Relaxed structures from a DFT study of AlI adsorbed on Al/Rh-terminated RhAl(110) precovered with 7.9 P per nm²

They can include metastable forms and reference structures, such as a clean host or a free molecule. Learned potentials proposed many of the starting structures, and made any amorphous part.

A slab (Al33IP8Rh32), relaxed in rev-vdW-DF2 with the first 32 atoms held:
74
Lattice="10.3569 0 0 -3.4523 9.7646 0 0 0 22.5" pbc="T T F"
Rh 0.863 1.221 6
Al 3.452 1.221 6
Rh 6.042 1.221 6
Al 8.631 1.221 6
Al 0 3.662 6
Rh 2.589 3.662 6
Al 5.178 3.662 6
Rh 7.768 3.662 6
Rh -0.863 6.103 6
Al 1.726 6.103 6
Rh 4.315 6.103 6
Al 6.905 6.103 6
Al -1.726 8.544 6
Rh 0.863 8.544 6
Al 3.452 8.544 6
Rh 6.042 8.544 6
Al 0 0 8.114
Rh 2.589 0 8.114
Al 5.178 0 8.114
Rh 7.768 0 8.114
Rh -0.863 2.441 8.114
Al 1.726 2.441 8.114
Rh 4.315 2.441 8.114
Al 6.905 2.441 8.114
Al -1.726 4.882 8.114
Rh 0.863 4.882 8.114
Al 3.452 4.882 8.114
Rh 6.042 4.882 8.114
Rh -2.589 7.324 8.114
Al 0 7.324 8.114
Rh 2.589 7.324 8.114
Al 5.179 7.324 8.114
Rh 0.857 1.23 10.198
Al 3.452 1.215 10.241
Rh 6.04 1.209 10.19
Al 8.619 1.229 10.232
Al 0.001 3.671 10.246
Rh 2.587 3.663 10.203
Al 5.188 3.655 10.221
Rh 7.778 3.667 10.19
Rh -0.86 6.106 10.223
Rh 4.314 6.104 10.203
Al 6.91 6.105 10.241
Al -1.731 8.547 10.233
Rh 0.861 8.54 10.223
Al 3.444 8.54 10.246
Rh 6.031 8.547 10.199
Al 1.726 6.103 10.26
Rh 7.72 0.05 12.299
Al 10.321 0.026 12.312
Rh 4.394 2.41 12.278
Rh 9.431 2.469 12.299
Rh 6.098 4.819 12.277
Al 3.473 4.868 12.335
Rh -2.575 7.348 12.31
Rh -0.881 9.744 12.309
Al 1.734 2.442 12.372
Al 6.912 2.436 12.414
Rh 0.853 4.905 12.352
Al -0.023 7.339 12.431
Rh 2.564 7.326 12.352
Al 5.181 7.316 12.373
Al -1.719 4.906 12.453
Al 1.706 9.75 12.454
P 3.832 3.249 14.413
P 5.121 5.073 14.413
P 1.553 0.288 14.452
P -0.344 1.625 14.452
P 1.672 3.779 14.509
Al 1.609 6.185 14.477
P 3.899 6.93 14.509
P 7.153 8.207 14.452
P 5.259 9.549 14.452
I 0.058 7.275 16.148

A slab (Al33IP8Rh32), relaxed in rev-vdW-DF2 with the first 32 atoms held:
74
Lattice="10.3569 0 0 -3.4523 9.7646 0 0 0 22.5" pbc="T T F"
Rh 0.863 1.221 6
Al 3.452 1.221 6
Rh 6.042 1.221 6
Al 8.631 1.221 6
Al 0 3.662 6
Rh 2.589 3.662 6
Al 5.178 3.662 6
Rh 7.768 3.662 6
Rh -0.863 6.103 6
Al 1.726 6.103 6
Rh 4.315 6.103 6
Al 6.905 6.103 6
Al -1.726 8.544 6
Rh 0.863 8.544 6
Al 3.452 8.544 6
Rh 6.042 8.544 6
Al 0 0 8.114
Rh 2.589 0 8.114
Al 5.178 0 8.114
Rh 7.768 0 8.114
Rh -0.863 2.441 8.114
Al 1.726 2.441 8.114
Rh 4.315 2.441 8.114
Al 6.905 2.441 8.114
Al -1.726 4.882 8.114
Rh 0.863 4.882 8.114
Al 3.452 4.882 8.114
Rh 6.042 4.882 8.114
Rh -2.589 7.324 8.114
Al 0 7.324 8.114
Rh 2.589 7.324 8.114
Al 5.179 7.324 8.114
Rh 0.851 1.222 10.188
Al 3.468 1.209 10.246
Rh 6.046 1.216 10.226
Al 8.622 1.221 10.245
Rh 2.584 3.673 10.188
Al 5.182 3.653 10.229
Rh 7.78 3.653 10.236
Rh -0.851 6.094 10.236
Al 1.722 6.111 10.245
Rh 4.303 6.106 10.175
Al 6.905 6.103 10.234
Al -1.716 8.543 10.229
Rh 0.87 8.541 10.226
Rh 6.034 8.555 10.175
Al -0.003 3.664 10.256
Al 3.442 8.551 10.267
Al 1.782 2.401 12.238
Rh 4.368 2.449 12.336
Al 3.47 4.881 12.295
Rh 6.022 4.861 12.294
Rh -2.575 7.348 12.293
Al 5.173 7.328 12.26
Al -3.445 9.749 12.295
Rh -0.852 9.713 12.336
Rh 7.777 0.051 12.371
Rh -0.853 2.438 12.401
Al 6.91 2.453 12.439
Rh 0.869 4.874 12.402
Al 8.567 4.927 12.391
Al -0.009 7.314 12.439
Rh 2.544 7.298 12.37
Al 1.734 9.759 12.461
P 1.661 0.104 14.5
P -0.184 1.473 14.528
P 3.908 3.283 14.5
Al -0.302 3.875 14.508
P 2.002 4.565 14.529
P 5.078 5.215 14.47
P 3.108 6.522 14.539
P 7.135 8.121 14.471
P 5.245 9.542 14.538
I 8.58 4.918 16.244
